| Crystal | Symmetry | System | Functional | Calculated bandgap [eV] |
|---|---|---|---|---|
| trigonal TiSb2Rh9 | P-3m1 | - | rev-vdW-DF2 | 0.00 |
| orthorhombic Ni5Mo | Cmmm | at 8 GPa | OFR2 | 0.00 |
| HfS | I41md | -3% biaxial strain in the (001) plane, other dimensions held | GGA-PBEsol | 0.00 |
| rhombohedral InScCs2Br6 | R-3 | - | optPBE-vdW | 2.37 |